Calculated properties

Ti2MoCr [F-43m] / r2SCAN / mass per unit volume: 6.69 g cm⁻³ / decomposition energy (negative if stable): 181 meV/atom / cohesive energy per atom: 4.51 eV per atom / N(E_F): 1.34 per eV per atom
Ag3RuCl6 [P-31c] / r2SCAN+rVV10 / mass per unit volume: 4.88 g cm⁻³ / decomposition energy (negative if stable): 31 meV/atom / cohesive energy per atom: 3.11 eV per atom
B-V2O5 [C2/c] / r2SCAN / mass per unit volume: 4.23 g cm⁻³ / decomposition energy (negative if stable): 49 meV/atom / cohesive energy per atom: 5.79 eV per atom; vs lab value: V2O5 (Pmmn): density = 3.4 g/cm³ (given as relative density); V2O5 (orthorhombic, Pmmn): cohesive energy = 3802 kJ/mol (atomization energy at 0 K)
MgCo6P4 [P-6m2] / r2SCAN / mass per unit volume: 6.79 g cm⁻³ / decomposition energy (negative if stable): -7 meV/atom / cohesive energy per atom: 4.50 eV per atom / N(E_F): 0.40 per eV per atom
La5Rh3Se2 [R-3m] / r2SCAN / mass per unit volume: 7.12 g cm⁻³ / decomposition energy (negative if stable): 57 meV/atom / N(E_F): 0.32 per eV per atom
FeGe4As [P3m1] / r2SCAN / mass per unit volume: 5.16 g cm⁻³ / decomposition energy (negative if stable): 181 meV/atom / cohesive energy per atom: 3.70 eV per atom / N(E_F): 0.05 per eV per atom
Ta2Au2Ge [P1] / r2SCAN / mass per unit volume: 15.90 g cm⁻³ / decomposition energy (negative if stable): 78 meV/atom / cohesive energy per atom: 5.49 eV per atom / N(E_F): 0.39 per eV per atom
Mn2IrPt [Cmmm] / r2SCAN / mass per unit volume: 14.57 g cm⁻³ / decomposition energy (negative if stable): 38 meV/atom / cohesive energy per atom: 5.39 eV per atom / N(E_F): 0.70 per eV per atom
W2Au3P5 [Pm], no spin / r2SCAN+rVV10 / mass per unit volume: 11.59 g cm⁻³ / cohesive energy per atom: 4.81 eV per atom / N(E_F): 0.205 per eV per atom
PtIn2Te5 [R-3m] / r2SCAN+rVV10 / mass per unit volume: 7.80 g cm⁻³ / decomposition energy (negative if stable): 34 meV/atom / cohesive energy per atom: 3.38 eV per atom / N(E_F): 0.20 per eV per atom
YMn3Ga2 [P6/mmm] / r2SCAN / mass per unit volume: 6.17 g cm⁻³ / decomposition energy (negative if stable): 54 meV/atom / cohesive energy per atom: 3.60 eV per atom / N(E_F): 0.37 per eV per atom
TaSiO4 [P321] / r2SCAN / mass per unit volume: 5.38 g cm⁻³ / decomposition energy (negative if stable): 66 meV/atom / cohesive energy per atom: 6.90 eV per atom